DFT results

r2SCAN with semicore states gives an O atom (bonded to 2 In and 1 Ga at 1.91 to 2.07 Å) in non-crystalline InGaZnO₄ (non-defective cell, melt-quench realization 5) (remark: such values missed their lab check; a learned potential made the glass) a ¹⁷O QCC (C_Q) of 6.12 MHz.